| Compound | System | Method | Remark | Result |
|---|---|---|---|---|
| hexagonal AlN (P63mc) in which C substitutes for 1.39% of the Al (dopant concentration 6.7×10²⁰ cm⁻³) | periodic array of neutral dopants, at the undoped r2SCAN lattice, site symmetry m | r²SCAN | not checked against measurements; another form is close in energy, and other methods may prefer it | ⟨d<sub>NN</sub>⟩ around C 1.799 Å; minimum nearest-neighbour distance of C 1.489 Å; longest first-neighbour distance around the carbon atom 2.707 Å; displacement of the C atom from its ideal lattice site 0.60 Å; total moment μ<sub>tot</sub> per dopant 1 μB; mean bond distance between the atom to be replaced and its first neighbours in the perfect host crystal 1.891 Å |
| AlP (F-43m) with C replacing 3.12% of the Al atoms (7.6×10²⁰ cm⁻³) | neutral dopants in a periodic supercell, lattice constants fixed at the undoped r2SCAN values, -43m site symmetry | r²SCAN | not checked against measurements | ⟨d<sub>NN</sub>⟩ around C 2.047 Å; displacement of the C atom from its ideal lattice site 0.00 Å; total moment μ<sub>tot</sub> per dopant 0.87 μB; mean bond distance between the atom to be replaced and its first neighbours in the perfect host crystal 2.372 Å |